## hydrogen-terminated Ge(001)-2×1 surface, reaction Si3H8(g) + H* → Si2H5* + SiH4(g) (exchange with a surface group; the molecule's Si atom gives one of its own H atoms to the leaving group, and takes the surface's) at a surface Ge atom, 2.56 nm² simulation cell
ωB97M-V//r2SCAN+rVV10 results
remark: not checked against measurements
adsorption energy before reaction, E(adsorbed) − E(separated): -0.62 eV
reaction energy after desorption of the gaseous product, relative to the separated reactants: -0.62 eV
reaction energy from separated reactants to adsorbed products, before desorption: -0.86 eV
ΔE$_{des}$ of the gaseous product: 0.23 eV

## 4H-silicon carbide, silicon-site silver, 4H phase, 1×10²⁰ defects/cm³ on Si h sites, -1 charge state, spin moment 2 μ$_{B}$ each, excluding scattering by free carriers
r2SCAN + T-matrix and Boltzmann transport results
remark: this method missed its lab check on dopants that give free carriers; the defect's scattering is probably a little low; leaves out scattering by the defect's spin or reorientation; rough, as its electronic state depends on the k-points; the force constants are rough; sensitive to a small gap between the defect's levels
average phonon-defect scattering rate at 2 THz: 5.3 ns⁻¹
average phonon-defect scattering rate at 3 THz: 310 ns⁻¹
average phonon-defect scattering rate at 4 THz: 440 ns⁻¹
average phonon-defect scattering rate at 6 THz: 200 ns⁻¹
average phonon-defect scattering rate at 8 THz: 170 ns⁻¹
average phonon-defect scattering rate at 12 THz: 150 ns⁻¹

## bare (010) face of beta-Ga$_{2}$O$_{3}$, F atom (bonded to Mo, and to Ga of the surface; one of 3 alike) of intact adsorbed MoF6, coverage 0.73 × 10¹⁴ cm⁻²
r2SCAN+rVV10 results
remark: the surface is metastable, as it has a lower form; partly dissociated, with a bond stretched by over 18%; at best metastable, as a reacted form is lower; a bond of the surface opens
d(F–Mo): 2.10 Å
d(F–Ga_surf): 1.86 Å
height above the topmost non-hydrogen atom of the adsorbate-free surface: 1.5 Å

## 2H-MoS2 (P63/mmc), N on S's site next to N on S's site, 2H polytype, at the measured lattice, charge 0, D3h symmetry, local vibrational mode: the 2nd highest of 4, 2-fold degenerate
r2SCAN results
remark: the structure may be metastable in r2SCAN
harmonic wavenumber shift Δν for double ¹⁵N-for-¹⁴N substitution of the defect's two nitrogen atoms: -19.5 1/cm

## short-circuited capacitor of tetragonal P4mm PbTiO$_{3}$(001) with Co-terminated CoAl(001) electrodes, 16 cation planes thick, ending in TiO2 below and PbO above, CsCl-type CoAl strained to fit the film, abrupt single-domain model, at the bottom electrode
r2SCAN+rVV10 results
remark: this method missed its lab check; carriers spilled into the film in r2SCAN+rVV10, so barriers and fields reflect a pinned band edge, not the interface; sensitive to spin; includes any change in the interface's bonding
Δφ$_{Bn}$ on switching P from pointing toward the electrode to pointing away from it: 1.22 eV
effective screening length of the electrodes: 0.073 Å

## the third transition state in the aqueous cleavage of the Sc-O bond of Sc(OH)2(H2O)-OSi(OH)3 (a cluster model of a silicate of Sc) by HF2⁻, 3 further explicit waters, etchant at 1 mol/L, a path on which the metal first binds the new group; at this point: 2 H transfers
ωB97M-V/SMD//B3LYP-D4 results
Sc(central)–O(leaving) Wiberg index: 0.29
intrinsic atomic orbital partial charge on the central scandium atom: 1.40 e
leaving-oxygen IAO charge: -0.93 e

## α-aluminum oxide (R$\bar{3}$c), chlorine–silicon complex (Cl$_{\mathrm{O}}$–Si$_{\mathrm{Al}}$), charge +1, spin 1/2, about C1 symmetry, nucleus: O with 1 Si at 1.72 Å and 3 Al at 1.89 to 2.15 Å, 1.72 Å from the atom with the most spin
HSE06 results
remark: this charge is never the stable one
isotropic hyperfine parameter a for ¹⁷O: -66.8 MHz
A$_{dip}$(¹⁷O) (A∥ = A$_{iso}$ + 2A_dip): -6.97 MHz
net unpaired spin inside the atomic Voronoi polyhedron: 0.044 electrons
s-orbital spin population in the atom's PAW sphere: 0.007 electrons
PAW-sphere p spin population of the atom: 0.029 electrons

## (100) LiF surface, ligand transfer F* + Ga(CH3)3 → CH3* + GaF(CH3)2, which hands CH3 to a top Li atom (originally bonded to 5 F), in-plane supercell area: 1.18 nm2
rev-vdW-DF2//r2SCAN+rVV10 results
remark: r2SCAN+rVV10 missed its lab check on barriers; a higher saddle may lie on the way; no saddle was found; the ligand ends on another atom
overall energy barrier, desorption included (largest energy rise from any state to any later state): 2.77 eV

## SiH$_{4}$(ads) → SiH$_{3}$(ads) + H(ads) on Si-terminated TaSi$_{2}$(10$\bar{1}$2), CH$_{3}$-precovered at 7.9 nm⁻², periodic surface cell of 1.53 square nanometres
r2SCAN+rVV10//rev-vdW-DF2 results
remark: the same calculation in rev-vdW-DF2 missed its lab check on clean surfaces' barriers; the surface itself rearranges; the layer rearranges into a higher form than its reference, and a lower one may exist; it may split as it lands; the layer has a lower arrangement that the search missed
barrier height from the adsorbed reactant to the transition state: 0.26 eV

## single Ne atom on free-standing graphene, divacancy with 4 rim C → N substitutions
HSE06-D3(BJ) on r2SCAN+rVV10 geometries results
remark: r2SCAN+rVV10 missed its lab check on the few such cases measured; partly strain, at r2SCAN+rVV10's lattice constant
permeation transition-state energy relative to the gas phase: 3.35 eV
permeation barrier from the physisorbed state: 3.38 eV

## HCOO* → HCO* + O* on Ir(100)
harmonic transition-state theory on RPBE//rev-vdW-DF2 results
log10 of the rate constant of the forward reaction in s⁻¹ at 200 °C: 2.7
log10 of the rate constant of the forward reaction in s⁻¹ at 300 °C: 4.3
log10 of the rate constant of the forward reaction in s⁻¹ at 400 °C: 5.5
log₁₀(k_−1/s⁻¹), reverse step, per site with θ = 1 for each reacting adsorbate, T = 300 °C: 7.6

## SiO2 on Si(110), Si dangling bond (backed by three Si, a centre of the Pb family) near the interface, 0.9 Å into the Si from interface 1, total charge 0, reaction: Si• + HF → Si-F + H
HSE06 results
remark: one path at one site in one model; not checked against measurements
reaction energy from isolated reactants to isolated products: 0.33 eV

## MoBr$_{2}$* + H* → MoBr* + HBr* step on the (110) facet of tetragonal-phase MoSi$_{2}$ with Mo/Si termination
harmonic transition-state theory on r2SCAN+rVV10//rev-vdW-DF2 results
remark: the same calculation in rev-vdW-DF2 missed its lab check on barriers; no saddle, and the path may rise further
log10 k$_{fwd}$ (s⁻¹ per site, unit coverages) at 200 °C: -8.5
log10 k$_{fwd}$ (s⁻¹ per site, unit coverages) at 300 °C: -4.6
log10 k$_{fwd}$ (s⁻¹ per site, unit coverages) at 400 °C: -2.0
log₁₀(k_−1/s⁻¹), reverse step, per site with θ = 1 for each reacting adsorbate, T = 300 °C: 12.4

## inward diffusion of N at γ-TiAl(110) terminated by Al, indices of the four-atom cell, 1.5 N atoms/nm², from its most stable site up to 2.15 Å deep to that 2.15 to 5 Å deep
RPBE on rescaled rev-vdW-DF2 geometries results
remark: not checked against measurements
zero-point-exclusive overall barrier height: 2.28 eV

## dissociation of adsorbed MoOCl$_{4}$ into adsorbed MoCl$_{4}$ and O on the I-covered, Si-terminated Mo$_{3}$Si(110) surface (5.2 I nm⁻²), periodic surface cell of 1.35 square nanometres
harmonic transition-state theory on RPBE//rev-vdW-DF2 results
remark: the layer rearranges into a higher form than its reference, and a lower one may exist; may be too fast, as any rise to the separated fragments isn't counted
log10 of the rate constant of the forward reaction in s⁻¹ at 200 °C: -10.1
log10 of the rate constant of the forward reaction in s⁻¹ at 300 °C: -6.3
log10 of the rate constant of the forward reaction in s⁻¹ at 400 °C: -3.6
log10 of the unblocked reaction probability per gas-surface encounter at 300 °C (no blocking by the layer): -20.3

## cubic gold (Au) (Fm$\bar{3}$m), dissolved Al
RPBE on r2SCAN geometries results
remark: the same calculation in r2SCAN missed its lab check on differences between solutes
activation energy for vacancy-mediated diffusion at equilibrium, referenced to the most stable site: 0.58 eV